Computed values

crystal	system	theory	max. bond angle F-Ta-N [°]
gaseous TaF5(NMe3)⁻	doublet, anion of: pentafluoro(trimethylamine)tantalum	ωB97X-D3(BJ)	175